Simulation summary

When the neodymium aluminum vanadium oxide Nd₂AlVO₆ (#14) is calculated with r2SCAN+U shifted to the HSE06 gap, the refractive index approximately perpendicular to (001) at a wavelength of 589 nm is 2.02, the refractive index n along [010] at λ = 589 nm is 2.10 and the real part of the refractive index at 589 nm with the electric field 10° off the a axis is 2.11.
We ran r2SCAN+U shifted to the HSE06 gap on the titanium oxide Ti₁₁O₁₄ (#2) and found that its real part of the refractive index at 589 nm with the electric field 31° off the a axis is 2.56, its index of refraction at 589 nm for light polarized 17° from the c-axis is 2.41 and its index of refraction at 8° to the b-axis for a wavelength of 589 nm is 3.14.
When K₂NaMoO₃F₃ (#102) is calculated with r2SCAN shifted to the HSE06 gap, the index of refraction at 589 nm for light polarized perpendicular to the c-axis is 1.76 and the refractive index along the c axis at 589 nm is 1.73.
We ran r2SCAN shifted to the HSE06 gap on the lanthanum actinium plutonium oxide La₂AcPuO₈ (#10) and found that its real part of the refractive index at 589 nm with the electric field 31° off the a axis is 2.37, its index of refraction at 589 nm for light polarized 38° from the c-axis is 2.59 and its refractive index n along [010] at λ = 589 nm is 2.65.
When AgBrCl6 (P-1) is calculated with r2SCAN+rVV10 shifted to the HSE06 gap, the real part of the refractive index at 589 nm with the electric field 43° off the a axis is 2.21, the index of refraction at 38° to the b-axis for a wavelength of 589 nm is 2.04 and the index of refraction at 589 nm for light polarized 30° from the c-axis is 3.22.
We ran r2SCAN+rVV10 shifted to the HSE06 gap on Rb₂ThCl₄F₂ (#12) and found that its index of refraction at 589 nm for light polarized 48° from the c-axis is 1.62, its real part of the refractive index at 589 nm with the electric field 37° off the a axis is 1.68 and its refractive index n along [010] at λ = 589 nm is 1.70.
We ran r2SCAN shifted to the HSE06 gap+SOC on Bi2P4O13 (C2/c) and found that its real part of the refractive index at 589 nm with the electric field 30° off the a axis is 1.76, its index of refraction at 589 nm for light polarized 13° from the c-axis is 1.81 and its refractive index n along [010] at λ = 589 nm is 1.82.
We ran r2SCAN shifted to the HSE06 gap on the lithium manganese americium nitride Li₃MnAmN₃ (#148) and found that its index of refraction at 589 nm for light polarized perpendicular to the c-axis is 2.39 and its refractive index along the c axis at 589 nm is 3.12.
We ran r2SCAN+U+rVV10 shifted to the HSE06 gap on Rb₂WSCl₅ (#107) and found that its index of refraction at 589 nm for light polarized perpendicular to the c-axis is 2.03 and its refractive index along the c axis at 589 nm is 2.54.
We ran r2SCAN shifted to the HSE06 gap on Nb12O29(SeO4) (C2) and found that its real part of the refractive index at 589 nm with the electric field 20° off the a axis is 2.23, its refractive index n along [010] at λ = 589 nm is 2.23 and its index of refraction at 589 nm for light polarized 54° from the c-axis is 2.27.
We ran r2SCAN shifted to the HSE06 gap on dibarium diphosphate (#38) and found that its RI at 589 nm (along a) is 1.63, its refractive index n along [010] at λ = 589 nm is 1.63 and its refractive index along the c axis at 589 nm is 1.64.
When α-Li₃V₂(PO₄)₃ is calculated with r2SCAN+U shifted to the HSE06 gap, the real part of the refractive index at 589 nm with the electric field 54° off the a axis is 1.70, the refractive index n along [010] at λ = 589 nm is 1.71 and the index of refraction at 589 nm for light polarized 19° from the c-axis is 1.74.